| Compound | Symmetry | System | Method | Surface energy [J/m²] |
|---|---|---|---|---|
| VMnB8 | P2/m | (110) surface, 9.8 Å film | MACE-MPA-0 (machine-learned potential) | 2.21 |